Computed values

When a Cl atom (bonded to 3 Co of the surface) of reacted MoO2Cl2 (split into ClMoO2 (on Co) and Cl (on Co)) on clean Co(0001) surface (coverage 1.19 per nm²) is calculated with r2SCAN+rVV10 (remark: other products may be lower), the shortest bond length Cl-Co (to the surface) is 2.30 Å, the longest bond length Cl-Co (to the surface) is 2.37 Å and the height above the adsorbate-free surface's top heavy atom is 1.9 Å.